DFT results

[LC-ωPBE-D3(BJ)/SMD//B3LYP-D4] the aqueous cleavage of the Si-F bond of Si(OH)3-F by water, no further explicit waters, etchant at 1 mol/L, associative path (remark: this method missed its lab check): Gibbs energy barrier at 25 °C (largest rise from the reactants or any minimum reached first) = 130.7 kJ/mol, log10 of the Eyring rate per bond in s⁻¹ (25 °C, in pure water) = -10.1
[ωB97M-V/C-PCM//B3LYP-D4] aqueous-phase Si–O bond breaking by OH⁻ in the Si(OH)3-OC(O)CH3 cluster modelling deposited SiO2, 1 M etchant, 3 more waters treated explicitly, associative channel, distinct from the lowest-lying path found (remark: this method missed its lab check): Gibbs energy barrier at 25 °C (largest rise from the reactants or any minimum reached first) = 54.6 kJ/mol
[LC-ωPBE-D3(BJ)/SMD//B3LYP-D4] Si-O bond breaking by NH3(aq) in SiO2 modeled as a SiF3-OSiH3 cluster, associative pathway, 3 additional explicit waters, etchant concentration 1 mol/L (remark: this method missed its lab check; another of the molecules may react from a side branch more easily): Gibbs energy barrier at 25 °C (largest rise from the reactants or any minimum reached first) = 37.0 kJ/mol, log10 of the Eyring rate per bond in s⁻¹ (25 °C, 1 mol/L of etchant) = 6.3
[LC-ωPBE-D3(BJ)/SMD//B3LYP-D4] the aqueous cleavage of the Ta-O bond of TaO(OH)2-OTaO(OH)2 (a cluster model of Ta2O5) by water (helped by NH3), 3 further explicit waters, etchant at 1 mol/L, hydrolysis (remark: this method missed its lab check; rough, as its top isn't a saddle; the metal has fewer neighbors than in many solids, so may react far more easily than its film; the metal may hold too few waters; ωB97M-V's barriers on metals are below measured ones; forms with a further bridge, which can be much lower, were left out): Gibbs energy barrier at 25 °C (largest rise from the reactants or any minimum reached first) = 65.2 kJ/mol, log10 of the Eyring rate per bond in s⁻¹ (25 °C, 1 mol/L of etchant) = 1.4
[ωB97M-V/SMD//B3LYP-D4] aqueous reaction Si(OH)3-OSi(NH2)3 + H3O⁺ (acid hydrolysis of the Si-O bond, silicon oxynitride cluster model), associative pathway, 3 additional explicit waters, etchant concentration 1 mol/L (remark: this method missed its lab check): Gibbs energy barrier at 25 °C (largest rise from the reactants or any minimum reached first) = 92.4 kJ/mol, log10 of the Eyring rate per bond in s⁻¹ (25 °C, 1 mol/L of etchant) = -3.4, log10 of the second-order Eyring rate constant per bond in L mol⁻¹ s⁻¹ (25 °C, dilute limit) = 0.4
[LC-ωPBE-D3(BJ)/SMD//B3LYP-D4] Si-N bond breaking by OH⁻(aq) in SiCN modeled as a SiF3-NHCH3 cluster, 1 M etchant, 3 more waters treated explicitly, associative channel, distinct from the lowest-lying path found (remark: this method missed its lab check; ωB97M-V's Si-N barriers are far below those from measured etch rates): Gibbs energy barrier at 25 °C (largest rise from the reactants or any minimum reached first) = 46.9 kJ/mol
[ωB97M-V/C-PCM//B3LYP-D4] silicon–carbon bond rupture by HF together with a second HF in water for the Si(OSiH3)2(OH)–CH3 cluster representing a low-k organosilicate, 3 extra explicit H2O, [preassociated etchant] = 1 M, associative alternative to the lowest-energy path found (remark: this method missed its lab check): Gibbs energy barrier at 25 °C (largest rise from the reactants or any minimum reached first) = 187.4 kJ/mol
[r2SCAN-D4/SMD//B3LYP-D4] Si–Ge oxidation reaction between HO2⁻ and the Si(GeH3)(OH)2–GeH3 molecular cluster model of SiGe in aqueous solution, stepwise oxidation mechanism, 4 additional explicit waters, etchant concentration 1 mol/L (remark: this method missed its lab check; ωB97M-V's barriers for Ge and SiGe are far above those from measured etch rates): Gibbs energy barrier at 25 °C (largest rise from the reactants or any minimum reached first) = 39.2 kJ/mol, log10 of the Eyring rate per bond in s⁻¹ (25 °C, 1 mol/L of etchant) = 5.9
[r2SCAN-D4/SMD//B3LYP-D4] Ge-O bond breaking by H3PO4(aq) in GeO2 modeled as a Ge(OH)3-OGe(OH)3 cluster, 1 M etchant, 6 more waters treated explicitly, associative channel, distinct from the lowest-lying path found (remark: this method missed its lab check; rough, as a constrained structure stands in for a saddle): Gibbs energy barrier at 25 °C (largest rise from the reactants or any minimum reached first) = 39.8 kJ/mol
[LC-ωPBE-D3(BJ)/SMD//B3LYP-D4] aqueous cleavage of the Si-Si bond of Si(OH)-Si at a corner of a ten-atom cage cut from silicon and capped with H, as on a (111) face (a cluster model of silicon) by acid hydrolysis with H3O⁺, adduct-free direct pathway, 1 M etchant, 3 added explicit waters (remark: this method missed its lab check; probably too high, as the hydronium must stay beside the bond): Gibbs energy barrier at 25 °C (largest rise from the reactants or any minimum reached first) = 173.3 kJ/mol, log10 of the Eyring rate per bond in s⁻¹ (25 °C, 1 mol/L of etchant) = -17.6
[ωB97M-V/SMD//B3LYP-D4] reaction Ge(GeH3)(OH)2-GeH3 + HF2⁻ (Ge-Ge cleavage, aqueous, Ge cluster model), 1 M etchant, 3 more waters treated explicitly, associative channel, distinct from the lowest-lying path found (remark: this method missed its lab check; ωB97M-V's barriers for Ge and SiGe are far above those from measured etch rates): Gibbs energy barrier at 25 °C (largest rise from the reactants or any minimum reached first) = 112.9 kJ/mol
[PBE0-D3(BJ)/SMD//B3LYP-D4] wet-chemical oxidation of the Si-C bond of the low-k organosilicate model cluster Si(OSiH3)2(OH)-CH3 by H2O2 with F⁻ in water, 3 more explicit waters, c(etchant) = 1 mol/L, etchant preassembled, oxidation in multiple steps (remark: this method missed its lab check): Gibbs energy barrier at 25 °C (largest rise from the reactants or any minimum reached first) = 145.4 kJ/mol, log10 of the Eyring rate per bond in s⁻¹ (25 °C, 1 mol/L of preassociated etchant) = -12.7
[PBE0-D3(BJ)/SMD//B3LYP-D4] the aqueous cleavage of the In-O bond of In(OH)F(H2O)-OIn(OH)2(H2O) (a cluster model of In2O3) by HCl, 3 further explicit waters, etchant at 1 mol/L, its parts already together, a path on which the metal first binds the new group (remark: this method missed its lab check; the metal has fewer neighbors than in many solids, so may react far more easily than its film; the metal may hold too few waters; ωB97M-V's barriers on metals are below measured ones; forms with a further bridge, which can be much lower, were left out): Gibbs energy barrier at 25 °C (largest rise from the reactants or any minimum reached first) = 32.4 kJ/mol, log10 of the Eyring rate per bond in s⁻¹ (25 °C, 1 mol/L of preassociated etchant) = 7.1
[PBE0-D3(BJ)/SMD//B3LYP-D4] the aqueous cleavage of the Ge-Si bond of GeH(SiH3)(OH)-SiH3 (a cluster model of SiGe) by acid hydrolysis with H3O⁺, 3 further explicit waters, etchant at 1 mol/L, direct path with no adduct (remark: this method missed its lab check; a structure keeps a stray imaginary mode; probably too high, as the hydronium must stay beside the bond; ωB97M-V's barriers for Ge and SiGe are far above those from measured etch rates): Gibbs energy barrier at 25 °C (largest rise from the reactants or any minimum reached first) = 179.6 kJ/mol, log10 of the Eyring rate per bond in s⁻¹ (25 °C, 1 mol/L of etchant) = -18.7
[PBE0-D3(BJ)/SMD//B3LYP-D4] aqueous cleavage of the Si-Si bond of SiH2(NH2)-SiH3 (a cluster model of silicon-rich nitride) by F⁻, associative pathway, 3 additional explicit waters, etchant concentration 1 mol/L (remark: this method missed its lab check): Gibbs energy barrier at 25 °C (largest rise from the reactants or any minimum reached first) = 70.6 kJ/mol, log10 of the Eyring rate per bond in s⁻¹ (25 °C, 1 mol/L of etchant) = 0.4
[r2SCAN-D4/SMD//B3LYP-D4] the aqueous cleavage of the Si-Ge bond of SiH2(GeH3)-GeH3 (a cluster model of SiGe) by HF2⁻, 4 further explicit waters, etchant at 1 mol/L, an alternative to the lowest path found, associative path (remark: this method missed its lab check; rough, as a constrained structure stands in for a saddle; ωB97M-V's barriers for Ge and SiGe are far above those from measured etch rates): Gibbs energy barrier at 25 °C (largest rise from the reactants or any minimum reached first) = 86.2 kJ/mol
[PBE0-D3(BJ)/SMD//B3LYP-D4] reaction GeH(OH)2-GeH3 + NH2O⁻ (Ge-Ge cleavage, aqueous, Ge cluster model), associative pathway, 3 additional explicit waters, etchant concentration 1 mol/L (remark: this method missed its lab check; ωB97M-V's barriers for Ge and SiGe are far above those from measured etch rates): Gibbs energy barrier at 25 °C (largest rise from the reactants or any minimum reached first) = 73.0 kJ/mol, log10 of the Eyring rate per bond in s⁻¹ (25 °C, 1 mol/L of etchant) = 0.0
[ωB97M-V/C-PCM//B3LYP-D4] cleavage of the B–O bond in the borosilicate glass model cluster B(OH)2–OSi(OH)3 by aqueous F⁻, associative pathway, 6 additional explicit waters, etchant concentration 1 mol/L (remark: this method missed its lab check): Gibbs energy barrier at 25 °C (largest rise from the reactants or any minimum reached first) = 57.3 kJ/mol, log10 of the Eyring rate per bond in s⁻¹ (25 °C, 1 mol/L of etchant) = 2.8
[r2SCAN-D4/SMD//B3LYP-D4] the aqueous cleavage of the Si-C bond of SiF3-CH2SiH3 (a cluster model of SiC or SiCO) by F⁻ with NH4⁺, 3 further explicit waters, etchant at 1 mol/L, its parts already together, an alternative to the lowest path found, associative path (remark: this method missed its lab check; rough, as a constrained structure stands in for a saddle): Gibbs energy barrier at 25 °C (largest rise from the reactants or any minimum reached first) = 124.4 kJ/mol
[LC-ωPBE-D3(BJ)/SMD//B3LYP-D4] NH3-mediated Si–Ge bond hydrolysis in Si(GeH3)3–GeH3 (SiGe cluster model) in water, associative pathway, 3 additional explicit waters, etchant concentration 1 mol/L (remark: this method missed its lab check; ωB97M-V's barriers for Ge and SiGe are far above those from measured etch rates): Gibbs energy barrier at 25 °C (largest rise from the reactants or any minimum reached first) = 104.6 kJ/mol, log10 of the Eyring rate per bond in s⁻¹ (25 °C, 1 mol/L of etchant) = -5.5
[LC-ωPBE-D3(BJ)/SMD//B3LYP-D4] cleavage of the Si–N bond of the silicon nitride cluster model Si(NH2)3-NH2 by HF in aqueous solution, associative pathway, 4 additional explicit waters, etchant concentration 1 mol/L (remark: this method missed its lab check; ωB97M-V's Si-N barriers are far below those from measured etch rates): Gibbs energy barrier at 25 °C (largest rise from the reactants or any minimum reached first) = 23.6 kJ/mol, log10 of the Eyring rate per bond in s⁻¹ (25 °C, 1 mol/L of etchant) = 8.7
[PBE0-D3(BJ)/SMD//B3LYP-D4] the aqueous cleavage of the Si-N bond of Si(NH2)3-NH2 (a cluster model of silicon nitride) by HF with H3PO4, 3 further explicit waters, etchant at 1 mol/L, its parts already together, associative path (remark: this method missed its lab check; another of the molecules may react from a side branch more easily; ωB97M-V's Si-N barriers are far below those from measured etch rates): Gibbs energy barrier at 25 °C (largest rise from the reactants or any minimum reached first, even off the path) = 43.7 kJ/mol, log10 of the Eyring rate per bond in s⁻¹ (25 °C, 1 mol/L of preassociated etchant) = 5.1
[r2SCAN-D4/SMD//B3LYP-D4] OH⁻-mediated Si–Ge bond breaking with N(CH3)4⁺ participation in the SiGe model compound SiH(GeH3)2-GeH3 in water, extra explicit H2O: 3, etchant: 1 mol/L, preassociated, mechanism: associative (remark: this method missed its lab check; ωB97M-V's barriers for Ge and SiGe are far above those from measured etch rates): Gibbs energy barrier at 25 °C (largest rise from the reactants or any minimum reached first) = 51.6 kJ/mol, log10 of the Eyring rate per bond in s⁻¹ (25 °C, 1 mol/L of preassociated etchant) = 3.8
[r2SCAN-D4/SMD//B3LYP-D4] Ga-As bond breaking by HCl(aq) in GaAs modeled as a Ga(OH)2(H2O)-AsH2 cluster, 1 M pre-complexed etchant, +3 explicit H2O, new metal-ligand bond forms first (remark: this method missed its lab check; the metal has fewer neighbors than in many solids, so may react far more easily than its film; the metal may hold too few waters; ωB97M-V's barriers on metals are below measured ones): Gibbs energy barrier at 25 °C (largest rise from the reactants or any minimum reached first) = 68.1 kJ/mol, log10 of the Eyring rate per bond in s⁻¹ (25 °C, 1 mol/L of preassociated etchant) = 0.9